When PbYIO6 [P-31c] is calculated with r²SCAN, the B0 is 86 GPa.